DFT results

| Formula | Case | Method | Remark | log10 of the equilibrium fractional coverage of the molecular (non-dissociated) precursor state at 250 °C, ignoring its reactions |
|---|---|---|---|---|
| TiN(111) with θ(O) = 1 at the next N sites and θ(H) = 1/3 on top of the O | H2 adsorbed on a full inhibitor layer of trimethoxy(propyl)silane (bound by Si(nPr)(OMe)3 + H* → SiC5H13O2* + CH4O; 1.8 per nm²), 1.62 nm² supercell, gas pressure 10 Pa | transition-state theory on rev-vdW-DF2//r²SCAN+rVV10 | r2SCAN+rVV10 missed its lab check on layers' densities and losses | -7.6 |
| hydroxylated monoclinic HfO2(-111), with 2.3 terminal OH and 2.3 bridging OH per nm² | tricarbonyl(trimethylenemethane)ruthenium adsorbed on a full inhibitor layer of (dimethylamino)trimethylsilane (bound by SiMe3(NMe2) + H* → SiC3H9* + C2H7N; 3.1 per nm²), less one molecule per cell,, 1.31 nm² cell, gas at 10 Pa | transition-state theory on HSE06-D3(BJ)//r²SCAN+rVV10 | not checked against measurements; the reference layer relaxed to a lower form; with estimated vibrations | -9.7 |
| methylated a-SiO2 slab modeling SiOCH, bearing 2.8 Si-CH3 groups and 1.4 OH groups per nm² | dicarbonyl(cyclopentadienyl)cobalt adsorbed on a full inhibitor layer of acetic acid (bound by AcOH + OH* → C2H3O2* + H2O; 0.7 per nm²), 1.45 nm² supercell, gas pressure 10 Pa | transition-state theory on r²SCAN+rVV10 | not checked against measurements; one patch of a glass that a learned potential made; the slab may have a lower form; with estimated vibrations | -7.0 |